{"compound": "CSi2", "space_group": "P3m1", "method": "DFT (LDA)", "density of states within about 0.4 eV of the Fermi level [states/eV per atom]": 0.143}